Simulation summary

With r²SCAN, we obtain for La3PtZn3 (Imm2, no. 44) an intraband plasma frequency of 2.77 eV, a root-mean-square Fermi velocity of 2.81 ×10⁵ m/s, a resistivity–mean free path product (ρλ) of 19.6 ×10⁻¹⁶ Ω m², a smallest principal plasma frequency of 2.18 eV, a highest plasma frequency ωp in any direction of 3.09 eV and a figure of merit ρλ along the optimal transport axis of 15.4 ×10⁻¹⁶ Ω m².

With r2SCAN+rVV10, we obtain for Cs3Y3PuS8 (R-3m) a minimum Pu–S interatomic distance of 2.71 Å, a minimum Y–S interatomic distance of 2.75 Å and a minimum Cs–S interatomic distance of 3.48 Å.

With r²SCAN, we obtain for Ca2FeN2 (Pnma) a valence-band separation Ev1 − Ev2 within the VBM spin channel of 0.00 eV.

Calculations on n = 3 Ruddlesden–Popper Sr4Ti3O10 with r²SCAN yield an electron mass m* in the basal (ab) plane of 0.45 m0.

With r2SCAN+rVV10, we obtain for C24H14F12N4O8Rh2 (P-1, no. 2) a conduction-band effective mass of 1.60 m0.

With r²SCAN, we obtain for PrTi2Al20 (Fd-3m, no. 227) a ⟨q_Bader⟩(Pr) of 1.20 e, a ⟨q_Bader⟩(Ti) of 0.74 e and a ⟨q_Bader⟩(Al) of -0.13 e.

Calculations on SmBiO3 (C2/m) with HSE (remark: 4f levels left out) yield a theoretical Eg of 3.41 eV.

With r²SCAN, we obtain for DyCo2In (Pmma) an orbital-resolved DOS at EF for Dy 5d (eV⁻¹ per Dy atom) of 0.56, an orbital-resolved DOS at EF for Co 3d (eV⁻¹ per Co atom) of 0.62, an orbital-resolved DOS at EF for In 5s (eV⁻¹ per In atom) of 0.021 and an orbital-resolved DOS at EF for In 5p (eV⁻¹ per In atom) of 0.23.